We ran PET-MAD-S 1.6 (machine-learned potential) on NbTi2MoB4 in Amm2, no. 38 and found that its G_Hill is 164.9 GPa, its isotropic Young's modulus in the Voigt–Reuss–Hill (VRH) scheme is 390.9 GPa, its Poisson's ratio from the Hill-averaged bulk and shear moduli is 0.186, its polycrystalline P-wave velocity is 8.182 km s⁻¹, its transverse sound velocity vt of the polycrystalline aggregate is 5.084 km s⁻¹ and its Debye temperature from elastic constants is 757.9 K. When PtSnSe in Pca21, no. 29 is calculated with DFT (PBEsol), the G_Hill is 59.83 GPa, the isotropic Young's modulus in the Voigt–Reuss–Hill (VRH) scheme is 154.4 GPa, the Poisson's ratio from the Hill-averaged bulk and shear moduli is 0.290, the polycrystalline P-wave velocity is 4.374 km s⁻¹ and the transverse sound velocity vt of the polycrystalline aggregate is 2.377 km s⁻¹. When Ra2YPO6 in Fm-3m, no. 225 is calculated with PET-MAD-S 1.6 (machine-learned potential), the G_Hill is 80.39 GPa, the isotropic Young's modulus in the Voigt–Reuss–Hill (VRH) scheme is 201.2 GPa, the Poisson's ratio from the Hill-averaged bulk and shear moduli is 0.251, the polycrystalline P-wave velocity is 5.442 km s⁻¹, the transverse sound velocity vt of the polycrystalline aggregate is 3.137 km s⁻¹ and the Debye temperature from elastic constants is 434.7 K. When BaMg2S3 in P-3m1, no. 164 is calculated with PET-OMat-S (machine-learned potential), the G_Hill is 32.53 GPa, the isotropic Young's modulus in the Voigt–Reuss–Hill (VRH) scheme is 82.12 GPa, the elastic stiffness constant C11 is 93.14 GPa, the elastic stiffness constant C12 is 42.48 GPa, the elastic stiffness constant C13 is 31.45 GPa and the elastic stiffness constant C33 is 122.2 GPa. When FrNaHgS2 in I-4m2, no. 119 is calculated with PET-MAD-S 1.6+D3(BJ) (machine-learned potential), the G_Hill is 15.77 GPa, the isotropic Young's modulus in the Voigt–Reuss–Hill (VRH) scheme is 39.50 GPa, the elastic stiffness constant C11 is 54.02 GPa, the elastic stiffness constant C12 is 12.86 GPa, the elastic stiffness constant C13 is 16.60 GPa and the elastic stiffness constant C33 is 40.26 GPa. We ran SevenNet-l3i5 (machine-learned potential) on Lu3RhNi2 in P4/mmm, no. 123 and found that its G_Hill is 26.14 GPa, its isotropic Young's modulus in the Voigt–Reuss–Hill (VRH) scheme is 72.19 GPa, its elastic stiffness constant C11 is 148.6 GPa, its elastic stiffness constant C12 is 78.80 GPa, its elastic stiffness constant C13 is 76.11 GPa and its elastic stiffness constant C33 is 148.4 GPa. We ran DFT (PBEsol) on BaLuO6Br in P312, no. 149 and found that its G_Hill is 32.95 GPa, its isotropic Young's modulus in the Voigt–Reuss–Hill (VRH) scheme is 87.31 GPa, its elastic stiffness constant C11 is 170.8 GPa, its elastic stiffness constant C12 is 98.95 GPa and its elastic stiffness constant C13 is 46.06 GPa. We ran SevenNet-l3i5 (machine-learned potential) on Sc2N in P-3m1 and found that its G_Hill is 50.48 GPa, its isotropic Young's modulus in the Voigt–Reuss–Hill (VRH) scheme is 131.3 GPa, its elastic stiffness constant C11 is 211.7 GPa, its elastic stiffness constant C12 is 99.61 GPa, its elastic stiffness constant C13 is 48.35 GPa and its elastic stiffness constant C33 is 183.9 GPa. We ran PET-OMat-S (machine-learned potential) on KInSe in Cmcm, no. 63 and found that its G_Hill is 5.99 GPa, its isotropic Young's modulus in the Voigt–Reuss–Hill (VRH) scheme is 16.56 GPa and its Poisson's ratio from the Hill-averaged bulk and shear moduli is 0.383. We ran PET-MAD-S 1.6 (machine-learned potential) on Ca4SeS2Te in Pmmm, no. 47 and found that its G_Hill is 34.73 GPa, its isotropic Young's modulus in the Voigt–Reuss–Hill (VRH) scheme is 84.78 GPa, its Poisson's ratio from the Hill-averaged bulk and shear moduli is 0.221, its polycrystalline P-wave velocity is 5.333 km s⁻¹, its transverse sound velocity vt of the polycrystalline aggregate is 3.193 km s⁻¹ and its Debye temperature from elastic constants is 353.9 K. We ran PET-MAD-S 1.6 (machine-learned potential) on CdZn3STe3 in R3m, no. 160 and found that its G_Hill is 22.11 GPa, its isotropic Young's modulus in the Voigt–Reuss–Hill (VRH) scheme is 57.64 GPa, its elastic stiffness constant C11 is 81.80 GPa, its elastic stiffness constant C12 is 32.13 GPa, its elastic stiffness constant C13 is 30.31 GPa and its elastic stiffness constant C33 is 90.89 GPa. When Zn4SSeTe2 in I-42m is calculated with MACE-MPA-0 (machine-learned potential), the G_Hill is 22.85 GPa, the isotropic Young's modulus in the Voigt–Reuss–Hill (VRH) scheme is 59.68 GPa, the elastic stiffness constant C11 is 68.94 GPa, the elastic stiffness constant C12 is 40.48 GPa, the elastic stiffness constant C13 is 41.94 GPa and the elastic stiffness constant C33 is 74.84 GPa. We ran MACE-MPA-0 (machine-learned potential) on Ru3Al2Sn in P-3m1, no. 164 and found that its G_Hill is 106.1 GPa, its isotropic Young's modulus in the Voigt–Reuss–Hill (VRH) scheme is 268.7 GPa, its elastic stiffness constant C11 is 331.8 GPa, its elastic stiffness constant C12 is 117.8 GPa, its elastic stiffness constant C13 is 127.9 GPa and its elastic stiffness constant C33 is 310.9 GPa. When Hf4SnPN2 in P-6m2 is calculated with MACE-MPA-0 (machine-learned potential), the G_Hill is 73.96 GPa, the isotropic Young's modulus in the Voigt–Reuss–Hill (VRH) scheme is 191.3 GPa, the elastic stiffness constant C11 is 229.5 GPa, the elastic stiffness constant C12 is 102.2 GPa, the elastic stiffness constant C13 is 121.3 GPa and the elastic stiffness constant C33 is 240.8 GPa. When Sc2HfO4 in Cmmm, no. 65 is calculated with SevenNet-0 (machine-learned potential), the G_Hill is 48.41 GPa, the isotropic Young's modulus in the Voigt–Reuss–Hill (VRH) scheme is 126.5 GPa, the Poisson's ratio from the Hill-averaged bulk and shear moduli is 0.306, the polycrystalline P-wave velocity is 5.268 km s⁻¹, the transverse sound velocity vt of the polycrystalline aggregate is 2.785 km s⁻¹ and the Debye temperature from elastic constants is 398.0 K. When Cu2HgSiSe4 in I-42m, no. 121 is calculated with DFT (PBEsol), the G_Hill is 25.07 GPa, the isotropic Young's modulus in the Voigt–Reuss–Hill (VRH) scheme is 67.14 GPa, the elastic stiffness constant C11 is 92.25 GPa, the elastic stiffness constant C12 is 60.03 GPa, the elastic stiffness constant C13 is 59.17 GPa and the elastic stiffness constant C33 is 84.83 GPa. When Co5Al4Ge in P4/mmm, no. 123 is calculated with MACE-MPA-0 (machine-learned potential), the G_Hill is 101.2 GPa, the isotropic Young's modulus in the Voigt–Reuss–Hill (VRH) scheme is 258.2 GPa, the elastic stiffness constant C11 is 289.3 GPa, the elastic stiffness constant C12 is 147.7 GPa, the elastic stiffness constant C13 is 140.0 GPa and the elastic stiffness constant C33 is 296.3 GPa. We ran SevenNet-0 (machine-learned potential) on NaRhF6 in R-3, no. 148 (remark: doubtful: it relaxed to a cell whose proportions differ from the given one's by over 8%) and found that its G_Hill is 4.16 GPa, its isotropic Young's modulus in the Voigt–Reuss–Hill (VRH) scheme is 10.48 GPa, its elastic stiffness constant C11 is 11.91 GPa, its elastic stiffness constant C12 is 2.70 GPa, its elastic stiffness constant C13 is 6.19 GPa and its elastic stiffness constant C33 is 13.33 GPa. We ran PET-OMAD-S (machine-learned potential) on sperrylite (PtAs2) and found that its G_Hill is 76.96 GPa, its isotropic Young's modulus in the Voigt–Reuss–Hill (VRH) scheme is 195.7 GPa, its elastic stiffness constant C11 is 274.5 GPa, its elastic stiffness constant C12 is 76.67 GPa, its elastic stiffness constant C44 is 65.00 GPa and its Poisson's ratio from the Hill-averaged bulk and shear moduli is 0.271. When ZnInGaZrN4 in Pm is calculated with PET-OMAD-S (machine-learned potential), the G_Hill is 51.35 GPa, the isotropic Young's modulus in the Voigt–Reuss–Hill (VRH) scheme is 137.6 GPa, the Poisson's ratio from the Hill-averaged bulk and shear moduli is 0.340, the polycrystalline P-wave velocity is 5.875 km s⁻¹, the transverse sound velocity vt of the polycrystalline aggregate is 2.895 km s⁻¹ and the Debye temperature from elastic constants is 406.9 K. We ran SevenNet-l3i5 (machine-learned potential) on Ta2WGe6 in C222, no. 21 and found that its G_Hill is 53.42 GPa, its isotropic Young's modulus in the Voigt–Reuss–Hill (VRH) scheme is 143.8 GPa, its Poisson's ratio from the Hill-averaged bulk and shear moduli is 0.346, its polycrystalline P-wave velocity is 4.489 km s⁻¹, its transverse sound velocity vt of the polycrystalline aggregate is 2.180 km s⁻¹ and its Debye temperature from elastic constants is 288.8 K. We ran SevenNet-0 (machine-learned potential) on Mo3Rh2Ni in P-6m2, no. 187 and found that its G_Hill is 19.24 GPa, its isotropic Young's modulus in the Voigt–Reuss–Hill (VRH) scheme is 56.00 GPa, its elastic stiffness constant C11 is 231.2 GPa, its elastic stiffness constant C12 is 228.8 GPa, its elastic stiffness constant C13 is 153.2 GPa and its elastic stiffness constant C33 is 369.9 GPa. When MgLaPt2Al2 in P-3m1, no. 164 is calculated with SevenNet-l3i5 (machine-learned potential), the G_Hill is 19.30 GPa, the isotropic Young's modulus in the Voigt–Reuss–Hill (VRH) scheme is 54.00 GPa, the elastic stiffness constant C11 is 149.4 GPa, the elastic stiffness constant C12 is 104.2 GPa, the elastic stiffness constant C13 is 65.00 GPa and the elastic stiffness constant C33 is 90.18 GPa. We ran DFT (PBEsol) on Yb2BiTe in R-3m, no. 166 and found that its G_Hill is 21.55 GPa, its isotropic Young's modulus in the Voigt–Reuss–Hill (VRH) scheme is 55.54 GPa, its elastic stiffness constant C11 is 68.71 GPa, its elastic stiffness constant C12 is 26.95 GPa, its elastic stiffness constant C13 is 34.54 GPa and its elastic stiffness constant C33 is 64.15 GPa. We ran DFT (PBEsol) on InGaBAlAs4 in Pm, no. 6 and found that its G_Hill is 40.83 GPa, its isotropic Young's modulus in the Voigt–Reuss–Hill (VRH) scheme is 103.2 GPa, its Poisson's ratio from the Hill-averaged bulk and shear moduli is 0.264, its estimated Vickers hardness (empirical correlation) is 6.166 GPa, its polycrystalline P-wave velocity is 5.029 km s⁻¹ and its transverse sound velocity vt of the polycrystalline aggregate is 2.847 km s⁻¹. When TiSn3O8 in C222, no. 21 is calculated with DFT (PBEsol), the G_Hill is 49.15 GPa, the isotropic Young's modulus in the Voigt–Reuss–Hill (VRH) scheme is 134.0 GPa, the highest Gamma-point phonon wavenumber of the calculated cell is 757.9 cm⁻¹, the TiO2–SnO2 mixing energy (I41/amd endmembers as reference) is 16.82 meV per atom, the Poisson's ratio from the Hill-averaged bulk and shear moduli is 0.363 and the polycrystalline P-wave velocity is 6.420 km s⁻¹. We ran PET-OMat-S (machine-learned potential) on Mg2Cd3Se3S2 in Cm, no. 8 and found that its G_Hill is 16.51 GPa, its isotropic Young's modulus in the Voigt–Reuss–Hill (VRH) scheme is 44.42 GPa, its highest Gamma-point phonon wavenumber of the calculated cell is 327.3 cm⁻¹, its Mg2Cd3Se5–Mg2Cd3S5 mixing energy (Cm endmembers as reference) is 5.609 meV per atom, its Poisson's ratio from the Hill-averaged bulk and shear moduli is 0.346 and its polycrystalline P-wave velocity is 4.075 km s⁻¹. We ran PET-OMat-S (machine-learned potential) on Cd5ZnS4Te2 in P3m1, no. 156 and found that its G_Hill is 15.42 GPa, its isotropic Young's modulus in the Voigt–Reuss–Hill (VRH) scheme is 41.58 GPa, its elastic stiffness constant C11 is 62.91 GPa, its elastic stiffness constant C12 is 35.41 GPa, its elastic stiffness constant C13 is 33.80 GPa and its elastic stiffness constant C33 is 82.30 GPa. We ran PET-OMat-S (machine-learned potential) on La2RuPd in Amm2, no. 38 and found that its G_Hill is 17.38 GPa, its isotropic Young's modulus in the Voigt–Reuss–Hill (VRH) scheme is 47.69 GPa, its Poisson's ratio from the Hill-averaged bulk and shear moduli is 0.372, its polycrystalline P-wave velocity is 3.223 km s⁻¹, its transverse sound velocity vt of the polycrystalline aggregate is 1.456 km s⁻¹ and its Debye temperature from elastic constants is 168.1 K. When Al4NP2As in P-4m2, no. 115 is calculated with DFT (PBEsol), the G_Hill is 49.22 GPa, the isotropic Young's modulus in the Voigt–Reuss–Hill (VRH) scheme is 126.4 GPa, the elastic stiffness constant C11 is 179.7 GPa, the elastic stiffness constant C12 is 55.14 GPa and the elastic stiffness constant C13 is 75.23 GPa. When Mg3Te2Cl2 in I213 is calculated with DFT (PBEsol), the G_Hill is 13.40 GPa, the isotropic Young's modulus in the Voigt–Reuss–Hill (VRH) scheme is 35.63 GPa, the elastic stiffness constant C11 is 51.87 GPa, the elastic stiffness constant C12 is 26.42 GPa and the elastic stiffness constant C44 is 13.86 GPa. When Li2LaBiTe4 in P2/m, no. 10 is calculated with PET-MAD-S 1.6 (machine-learned potential), the G_Hill is 17.44 GPa, the isotropic Young's modulus in the Voigt–Reuss–Hill (VRH) scheme is 44.42 GPa, the Poisson's ratio from the Hill-averaged bulk and shear moduli is 0.274, the polycrystalline P-wave velocity is 3.075 km s⁻¹, the transverse sound velocity vt of the polycrystalline aggregate is 1.716 km s⁻¹ and the Debye temperature from elastic constants is 181.9 K.